compound	space group	case	functional	remark	result
rhombohedral TiSnPtS6	No. 146	-	mTASK	-	mean electron mass 1.40 m_e
Rb2Te5	C2/m	-	PBEsol	-	energy of formation -0.52 eV/atom
orthorhombic Ca4CuAg3Co2O4S4	No. 21	-	PBEsol	doubtful	largest spin moment on one atom 1.683 μB
orthorhombic Hf6Zr2CN7	No. 47	B atom occupying a N lattice site (site 5 of 5), 1 in 14	HISS	-	density of states within about 0.4 eV of the Fermi level 0.195 states/eV per atom
trigonal Ga4Al4Te3Se5	No. 156	neutral Se vacancy (site 3 of 5), 48-atom cell	rVV10	-	theoretical widest gap near the Fermi level 0.342 eV; theoretical gap between filled and empty levels 0.342 eV
HfMnSi	Pnma	-	r2SCAN	-	density of states within about 0.4 eV of the Fermi level 0.681 states/eV per atom; spin polarisation near the Fermi level -9.45 %; largest spin moment on one atom 2.607 μB
rhombohedral Ni3Au2In2	No. 166	(0001) face, 13.3 Å film	HSE06	-	theoretical band gap 0.00 eV
beta-InSe	-	B atom occupying a Se lattice site, 1 in 16	BEEF-vdW	-	net spin moment of the cell 0.997 μB; largest spin moment on one atom 0.203 μB